Compound; Space group; System; Theory; Remark; min. optical phonon freq. at Γ (imag. as negative) [cm-1]
triclinic C18H10Cl2; P-1, triclinic; 6 GPa; rVV10; doubtful: the cell isn't fully relaxed; 33.18
CuAu-ordered GaP0.5As0.5; -; under biaxial strain of -1% in the (001) plane; PBEsol; -; 82.43
monoclinic Y6ScBN8; P2/m, monoclinic; -; MACE-MPA-0 (machine-learned potential); -; -715.9
rhombohedral COS; R3m, rhombohedral; -; PET-OMat-S+D3(BJ) (machine-learned potential); -; 111.4
trigonal Mo3S3Se2Te; P3m1, trigonal; -; GFN1-xTB (tight binding); doubtful: it relaxed to a cell whose proportions differ from the given one's by over 8%; 19.61
triclinic C10H16N2O2; P-1, triclinic; -; rVV10; -; 71.18
monoclinic MgCd3TeSe3; Cm, monoclinic; -; PET-OMAD-S (machine-learned potential); -; 29.09
trigonal potassium molybdenum fluoride (K2MoF6); P-3m1, trigonal; -; MACE-MPA-0 (machine-learned potential); -; -58.57
TaNO2F6; C2/m; -; SevenNet-l3i5+D3(BJ) (machine-learned potential); doubtful: it relaxed to a cell whose proportions differ from the given one's by over 8%; 35.12
monoclinic C7H4BrNS; P2_1, monoclinic; -; SevenNet-0+D3(BJ) (machine-learned potential); -; 35.22
cubic MnCoZn6 intermetallic; Fm-3m, cubic; -; MACE-MPA-0 (machine-learned potential); -; 100.1
tetragonal Ti2VPd12 intermetallic; I4/m, tetragonal; -; SevenNet-0 (machine-learned potential); -; 65.84